First-principles data

compound	space group	theory	remark	result
Al3Fe8	R-3m	r²SCAN	-	largest local moment 2.66 μ_B; volume magnetization μ_0M 1.70 T; absolute value of the spin polarization at E_F 52 %; energetic preference for ferromagnetism over the lowest-lying alternative ordering 40 meV per magnetic atom
Bi7FeGa16S32	I4	r²SCAN	the magnetic order is undecided	largest local moment 3.69 μ_B; volume magnetization μ_0M 0.04 T; energetic preference for ferromagnetism over the lowest-lying alternative ordering 0.0 meV per magnetic atom
Ni2Co13	P-1	r²SCAN	-	largest local moment 2.06 μ_B; volume magnetization μ_0M 1.88 T; absolute value of the spin polarization at E_F 70 %; energetic preference for ferromagnetism over the lowest-lying alternative ordering 68 meV per magnetic atom
Al4Fe3Mn2	I4/mmm	r²SCAN	-	largest local moment 2.92 μ_B; volume magnetization μ_0M 0.00 T; absolute value of the spin polarization at E_F 0.00 %; energetic preference for ferromagnetism over the lowest-lying alternative ordering -92 meV per magnetic atom
SrCO	I4mm	r²SCAN	-	largest local moment 0.30 μ_B; volume magnetization μ_0M 0.00 T; energetic preference for ferromagnetism over the lowest-lying alternative ordering -82.8 meV per magnetic atom
BaCe2EuO6	Pmc21	HSE06	the magnetic order is undecided	largest local moment 6.76 μ_B; volume magnetization μ_0M 0.50 T; energetic preference for ferromagnetism over the lowest-lying alternative ordering 0.0 meV per magnetic atom
CoMn8	I4/mmm	r²SCAN	-	largest local moment 3.79 μ_B; volume magnetization μ_0M 0.00 T; absolute value of the spin polarization at E_F 0.00 %
PdGd2Ge2	C2/m	r²SCAN	the magnetic order is undecided	largest local moment 7.26 μ_B; volume magnetization μ_0M 0.00 T; absolute value of the spin polarization at E_F 0.00 %; energetic preference for ferromagnetism over the lowest-lying alternative ordering -1 meV per magnetic atom